Computed values

| Crystal | Symmetry | Functional | Formation energy from the elements [eV/atom] |
|---|---|---|---|
| ilmenite-type SnMgO₃ | R3̄, no. 148 | DFT-r2SCAN | -2.35 |
| Zn₄SrBa | Imm2, no. 44 | DFT-PBEsol | -0.19 |
| Be₄TeSe₃ | Amm2, no. 38 | PET-MAD-S 1.6 (machine-learned potential) | -0.73 |
| InSiS₃ | C2/m, no. 12 | PET-MAD-S 1.6+D3(BJ) (machine-learned potential) | -0.76 |